Calculated properties

midpoint geometry between the AbA-BcB and AbA-CaC stacking orders of R-type bilayer MoS2, sites lettered from the bottom, anions in capitals, doped by two symmetric gates, carriers at 300 K, atoms held fixed by LDA (remark: not checked against measurements) → electronic free energy relative to AbA BcB stacking with 3×10¹³ electrons per cm² 19.52 meV per unit cell